| Crystal | Space group | Functional | Calculated energy gap [eV] |
|---|---|---|---|
| TiGeVO6 | P-421m, no. 113 | r2SCAN+U | 1.46 |